[HSE06 + one-dimensional multiphonon theory] diamond-cubic Ge in Fd-3m, #227, Ti_Ge, overall spin moment 1 μB when the defect charge is -1, 2 μB when it is -2, metastable arrangement when it is -1 (remark: it has rearranged away from the named sites; a lower state was found; one charge would lose its carrier to a band; this level is far from its measurements; such values missed their lab check badly, and real capture can be far faster): electron capture cross section by direct multiphonon emission at 300 K for the defect in charge state -1 = 1.1e-17 cm², electron capture cross section by direct multiphonon emission at 150 K for the defect in charge state -1 = 1.3e-18 cm², electron capture cross section by direct multiphonon emission at 450 K for the defect in charge state -1 = 2e-17 cm², nonradiative electron capture coefficient at 300 K, direct multiphonon emission, for a center initially in charge state -1 = 2.7e-10 cm³/s, apparent activation energy for thermally activated electron capture, from σn(T) near 300 K, capture at charge -1 = 0.05 eV
[RPBE//rev-vdW-DF2] adsorbed NH2N on Mo(110) (remark: the same calculation in rev-vdW-DF2 missed its lab check): formation energy w.r.t. NH3(g) + H2(g) = 0.54 eV
[r2SCAN] tetragonal-phase WSi2(110) / TiN(111) (N-terminated) coincidence interface containing interstitial O, 1 solute per 0.71 nm², 4:9 surface unit cell match, twist angle 0.2°, TiN strain 1.2% and 0.4% (remark: not checked against measurements; an idealized interface, with no sites tried inside the TiN): E_seg at the most stable site, relative to a bulk WSi2 interstitial site (negative = bound) = -4.23 eV
[scalar-relativistic r²SCAN] isolated H⁰–La⁰ atom pair, lowest-energy spin-unrestricted solution found: ⟨S²⟩ value at R = 1.2 Å = 0.00, ⟨S²⟩ value at R = 1.3 Å = 0.00, ⟨S²⟩ value at R = 1.4 Å = 2.00, ⟨S²⟩ value at R = 1.5 Å = 2.00, ⟨S²⟩ value at R = 1.6 Å = 2.00
[transition-state theory on optB88-vdW//r²SCAN+rVV10] clean TiN (100) facet, reaction [C4H7O]* + Mo(cht)(CO)3 → [C4H7O]Mo(cht)(CO)2* + CO (Mo(cht)(CO)3 = tricarbonyl(cycloheptatriene)molybdenum) at a full inhibitor layer of butanal (bound by butanal → C4H7O* + ½ H2; 5.6 per nm²), 1.78 nm² supercell, gas pressure 10 Pa (remark: not checked against measurements; a spectator ligand has slipped on or left its metal; its electronic state is in doubt; with estimated vibrations): Arrhenius Ea of the reaction from the adsorbed state at 250 °C = 3.04 eV, log10 of the surface reaction rate constant relative to the adsorbed state, k in s⁻¹, T = 250 °C = -18.5
[r²SCAN on HSE06 geometries] beta-Si3N4, C_N–H_i, charge -1, spin 1/2, on the N site with 3 Si at a mean 1.74 Å, about Cs symmetry, nucleus: Si with 4 N at 1.71 to 1.73 Å, 3.11 Å from the atom with the most spin, mean of 2 alike (remark: this charge is never the stable one): integrated spin magnetization in the atom's Voronoi volume = 0.025 electrons
[DD-PBE0 on r²SCAN+rVV10 geometries] rutile-type TiO2 with 2 substitutional Sc on the Ti sublattice and 1 vacancy on the O sublattice per 8-formula-unit cell, most stable of the arrangements considered, (110) epilayer, +2% equibiaxial strain, symmetry Imm2 (remark: not checked against measurements; for one orientation of the dopants): theoretical Eg = 3.66 eV
[scalar-relativistic CCSD(T)] isolated Cr⁰–Ge⁰ atom pair, lowest electronic state found, relative to the separated-atom limit (remark: not checked against measurements): interaction energy at a separation of 2 Å = -0.315 eV, interaction energy at a separation of 2.2 Å = -1.124 eV